HSE06 gives SrCa4Bi2O2 (Pmm2) a mean distance from Ca to its 2 nearest neighbours of 2.401 Å.

r²SCAN predicts that Ca3MgC8 (Immm) has a mean distance from Ca to its 2 nearest neighbours of 2.454 Å.

HSE06 gives BaCa4Bi2O2 (Pmm2) a mean distance from Ca to its 2 nearest neighbours of 2.428 Å.